Simulation summary

α-cristobalite SiO2(101) surface with 4.9 single silanol groups per nm², band of the O-H stretch of OH bonded to Si (the lower in wavenumber of 2 such; one mode per cell) at the reacting site after the step O-H* + SiH2I2 → O-SiH2I* + HI, 1.6 nm² cell
functional: r2SCAN+rVV10
remark: not checked against measurements; the product may have lower forms
infrared band strength per cell for out-of-plane polarisation: 130 km/mol

(110)-oriented silicon with hydrogen surface termination outside the reaction site, band of the Si-N stretch of NH2 bonded to Si (mixed with the motion of the slab's own bonds; one mode per cell) at the reacting site after the step NH3(g) → NH2* + H* (at two bonded surface atoms (bare Si and bare Si)), 1.3 nm² cell
functional: GGA-PBEsol
remark: not checked against measurements; the product may have lower forms
infrared band strength per cell for out-of-plane polarisation: 6.5 km/mol

β-Si3N4(0001) with 6.0 NH2/nm² and 6.0 NH/nm², band of the C-H stretch of CH3 bonded to N (the higher in wavenumber of 2 such; 2 modes per cell) at the reacting site after the step N-H* + SiMe3(NMe2) → N-SiMe2(NMe2)* + CH4, 1.5 nm² cell
functional: rev-vdW-DF2
remark: not checked against measurements; the product may have lower forms
infrared band strength per cell for out-of-plane polarisation: 2.8 km/mol

hydrogen-terminated Ge(001) 2×1 surface, band of the bend of GeH bonded to two Ge (mixed with the bend of H bonded to two Ge; the lower in wavenumber of 2 such; one mode per cell) at the reacting site after the step H* + H* → H2(g) (with both atoms from the first of two neighbouring top atoms that aren't dimerised (GeH-H and GeH-H); each site atom also has an outer H), 2.6 nm² cell
functional: rev-vdW-DF2
remark: not checked against measurements; the product may have lower forms
infrared band strength per cell for out-of-plane polarisation: 0.1 km/mol